Task: estimate the LAK on r²SCAN geometries result for a Zn atom (bonded to 4 O at 1.89 to 2.06 Å) (the lower in coupling of 2 such) in amorphous InGaZnO4 cooled from the melt at 3 K/ps (melt-quench model no. 4, without defects) (remark: such values missed their lab check; a learned potential made the glass).
Answer: quadrupole coupling C_Q of ⁶⁷Zn -21.8 MHz